Q: What does r²SCAN give for a Zn atom (bonded to 4 O; 3.62 Å from the defect) at an O vacancy (charge 0; the missing O was bonded to 2 Ga and 2 Zn; nearest metals Ga at 1.4 Å, Zn at 1.6 Å, Zn at 2.3 Å, Ga at 2.4 Å and Zn at 3.5 Å) in amorphous InGaZnO4 (remark: such values missed their lab check; a learned potential made the glass)?
A: The quadrupole coupling C_Q of ⁶⁷Zn is 16.8 MHz and the field-gradient asymmetry η is 0.38.